Simulation summary

DFT (LDA) run on PbTa2O6 (lead metatantalate) in P4/mmm, no. 123 finished: bulk modulus K = 228 GPa
DFT-HSE06 run on Al2CuZnPt4 in Cmmm, no. 65 finished: bulk modulus K = 205 GPa
DFT-PBEsol run on Y3CoAl3Sn2 in P-62m finished: bulk modulus K = 86 GPa
DFT-PBEsol run on BaSrAuGe in R3m finished: bulk modulus K = 20 GPa